Nb6/MoS2 monolayer, freestanding, with 1 in 16 top S atoms vacant by r²SCAN+rVV10 (remark: this method missed its lab check; reactions weren't searched for, so a lower one may exist) -> ΔE (surface-bond-breaking vs lowest-energy intact configuration) -2.15 eV
6-atom Zn cluster on H-terminated Ru(0001), H in fcc sites at full monolayer coverage by r²SCAN+rVV10 (remark: this method missed its lab check; reactions weren't searched for, so a lower one may exist) -> ΔE (surface-bond-breaking vs lowest-energy intact configuration) -0.26 eV
cluster of 2 Re atoms on bare CoSi2(111) ending in Si-Co-Si by r²SCAN+rVV10 (remark: this method missed its lab check; reactions weren't searched for, so a lower one may exist) -> ΔE (surface-bond-breaking vs lowest-energy intact configuration) -3.00 eV
a 5-atom Nb cluster on hydroxylated monoclinic HfO2(-111), with 2.3 terminal OH and 2.3 bridging OH per nm² by r²SCAN+rVV10 (remark: this method missed its lab check; reactions weren't searched for, so a lower one may exist) -> ΔE (surface-bond-breaking vs lowest-energy intact configuration) -2.60 eV